First-principles data

- bare monoclinic HfO2(001), surface Hf atom (bonded to 4 O, and to O of the adsorbate; 0.7 Å below the adsorbate-free surface's top heavy atom) beside intact adsorbed AlMe2(OiPr), coverage 0.95 per nm²: r²SCAN+rVV10 (remark: the surface is metastable, as it has a lower form; at best metastable, as a reacted form is lower; a bond of the surface opens) distance from Hf to its nearest bonded O neighbour 1.91 Å, Hf-O bond length (max) 2.24 Å, interatomic distance of the Hf-O bond (substrate to adsorbate) 2.08 Å